DFT results

RPBE//r²SCAN+rVV10 gives a neutral C atom on Si's site in H-terminated Si(001)-(2×1) under −3.0% biaxial strain (surface cell area 2.22 nm²) (remark: r2SCAN+rVV10 missed its lab check) a segregation energy from the ninth atomic layer to the sixth atomic layer (negative if favourable) of -0.03 eV.
GGA-PBEsol predicts that BaPtSi3 (I4mm) (r2SCAN structure) has a mean Fermi velocity of 7.05 ×10⁵ m/s.